DFT results

formula, symmetry, functional, remark, result
Ag-Zn-Al compound Ag₁₂ZnAl₆, R3̄, DFT-r2SCAN, -, interband contribution to ε_2 at 3 eV 8.8; interband contribution to ε_2 at 5 eV 4.0
palladium platinum telluride (PdPtTe₃), R3̄m, r2SCAN+rVV10, -, real part of the dielectric function at 633 nm -13; imaginary permittivity ε″ at 633 nm 25
Ba-Co-Ga compound Ba₃Co₄Ga₄, I4̄2m, DFT-r2SCAN, -, net magnetization 0.00 μ_B/atom
bismuth magnesium oxide (Bi₄MgO₈), P1̄, GW (G₀W₀@r2SCAN), -, calculated band gap E_g 1.92 eV
sodium zirconium iodide (Na₂ZrI₆), R3̄, r2SCAN+rVV10, -, energy above the ground-state hull 0.0 meV per atom; cohesive energy of the solid 3.13 eV atom⁻¹; ρ_calc 4.41 g/cm3; spin-orbit-corrected formation energy per atom -1.231 eV atom⁻¹
calcium promethium rhenium nitride (CaPmReN₄), P2₁/m, DFT-HSE06, 4f levels left out, calculated E_g^dir 3.22 eV; calculated band gap including spin-orbit coupling 3.03 eV; calculated E_g^dir (with SOC) 3.20 eV
magnesium niobium molybdenum oxide (MgNbMoO₆), P4₂nm, r2SCAN+U, -, atomic volume 11.2 Å^3/atom
cesium lead vanadium selenide (CsPbVSe₄), P2₁/m, r2SCAN+rVV10, -, zz component of the Cs electric-field-gradient tensor in its principal axis system 3.68 ×10²¹ V/m²; EFG asymmetry (Cs) 0.36; Cs quadrupolar coupling constant C_Q (absolute value) 0.305 MHz; highest zero-field quadrupole resonance frequency of the Cs nuclei 0.065 MHz; zz component of the Pb electric-field-gradient tensor in its principal axis system 18.5 ×10²¹ V/m²; EFG asymmetry (Pb) 0.69
scandium hafnium arsenide (ScHf₂As₃), C2/m, DFT-r2SCAN, -, volume-normalized absorption cross section of a small nanosphere in water (400–700 nm) 13 μm²/μm³; volume-normalized absorption cross section of a small nanosphere in water (700–1350 nm) 9.0 μm²/μm³
rubidium gadolinium mercury sulfide (RbGdHgS₃), Cmcm, r2SCAN+rVV10, -, shortest Hg–S bond length 2.46 Å; shortest Gd–S bond length 2.81 Å; shortest Rb–S bond length 3.31 Å
Mg-Ni-In compound Mg₂Ni₃In₂, R3m, DFT-r2SCAN, -, formation enthalpy -0.20 eV atom⁻¹
Ac₄N₂S₃, Pnnm, r2SCAN+rVV10, -, shortest Ac–N bond length 2.43 Å; shortest Ac–S bond length 3.00 Å
lanthanum yttrium silicide (LaYSi), I4/mmm, DFT-r2SCAN, -, "L* value 75; CIELAB a* (+ red, − green) 2; color parameter b* 6; CIELAB chroma C* 6"
hexagonal InNi₃, -, DFT-r2SCAN, -, atomic volume 12.7 Å^3/atom
potassium neptunium plutonium oxide (K₄NpPu₃O₁₂), C2/m, DFT-r2SCAN, -, formation enthalpy -2.86 eV atom⁻¹
calcium magnesium platinum oxide (Ca₂MgPtO₆), C2/m, DFT-r2SCAN, -, magnitude of the Pt spin magnetic moment with spin-orbit coupling 0.36 μB; magnitude of the O spin magnetic moment with spin-orbit coupling 0.12 μB; net spin moment with SOC 1.24 μB per formula unit